Simulation summary

At the HISS level, monoclinic Y₂Ni₂Cu₃ (100) (C2/m) (13.2 Å thick film) shows a DOS within ~0.2 eV of EF of 0.327 states/eV per atom.
At the DFT-HSE06 level, the (100) surface of NbCu2 (I4/mmm) (6.8 Å film) shows a DOS within ~0.2 eV of EF of 0.552 states/eV per atom.
According to DFT-r2SCAN, the (110) surface of WMn2Al (Fm-3m) (6.2 Å film) has a DOS within ~0.2 eV of EF of 0.600 states/eV per atom, a spin polarization ratio near the Fermi energy of -42.87 % and a maximum site-projected spin moment of 2.871 Bohr magnetons.
According to DFT-HSE06, rhombohedral Y₄Zn₃Sn (101̄0) (R3̄m) (7.3 Å thick film) has a DOS within ~0.2 eV of EF of 0.657 states/eV per atom.
At the DFT-PBEsol level, orthorhombic MgAg₂TeSe₄ (110) (Imma) (13.9 Å thick film) shows a DOS within ~0.2 eV of EF of 0.414 states/eV per atom.
At the r2SCAN+rVV10 level, tetragonal Hf₅MoFe₄ (110) (P4/mmm) (6.6 Å thick film) shows a DOS within ~0.2 eV of EF of 0.979 states/eV per atom, a spin polarization ratio near the Fermi energy of -35.29 % and a maximum site-projected spin moment of 2.476 Bohr magnetons.
At the DFT-HSE06 level, tetragonal Zr₂CoNiSb₂ (110) (I4̄2d) (6.4 Å thick film) shows a DOS within ~0.2 eV of EF of 0.335 states/eV per atom.
According to HSE12s, orthorhombic Ca₂Pt₂Ge (100) (Fdd2) (9.7 Å thick film) has a DOS within ~0.2 eV of EF of 0.466 states/eV per atom.
At the DFT-HSE06 level, orthorhombic WMo₂Ge₆ (010) (Immm) (4.1 Å thick film) shows a DOS within ~0.2 eV of EF of 0.812 states/eV per atom.
According to DFT-r2SCAN, Sc2Pt2In (P4/mbm) (remark: doubtful) has a DOS within ~0.2 eV of EF of 0.537 states/eV per atom.
According to SOGGA, a sheet of V2Se3 (C2/m) (1 layer) (remark: doubtful: the average over energy may be far from the value at the Fermi level itself, and can even change the other way) has a DOS within ~0.2 eV of EF of 0.473 states/eV per atom.
At the DFT-r2SCAN level, tetragonal Au₇CuAl₂ (I4/mmm) shows a DOS within ~0.2 eV of EF of 0.282 states/eV per atom.
According to DFT-PBEsol, orthorhombic Ca₃Zn₄ (010) (Immm) (11.1 Å thick film) has a DOS within ~0.2 eV of EF of 0.702 states/eV per atom.
At the HSE12s level, cubic MnGa₁₂ (001) (Im3̄) (7.5 Å thick film) (remark: doubtful) shows a DOS within ~0.2 eV of EF of 0.317 states/eV per atom.
According to r2SCAN+rVV10, orthorhombic TiNiAl₂ (001) (Cmcm) (12.5 Å thick film) has a DOS within ~0.2 eV of EF of 0.702 states/eV per atom.
According to r2SCAN+SOC, trigonal Cu₂HfP₂ (101̄1) (P3̄m1) (8.6 Å thick film) has a DOS within ~0.2 eV of EF of 0.403 states/eV per atom.